Computed values

Q: What does r²SCAN give for a neutral vacant Al site (Va_{Al}) (site 2 of 3) in FeIr4Al3 [P4/mmm, #123] (32-atom cell, chemical potentials of the pure elements)?
A: The energy of formation is 2.4 eV.

Q: What does GGA-PBEsol give for the (110) face of Au8Ga2Sb [C2/m, #12] (film 11.2 angstroms in thickness) (remark: doubtful: the cells may differ in a second way, such as a distortion that only some of them made, so their differences needn't come from the stated change)?
A: The work function is 4.7 eV.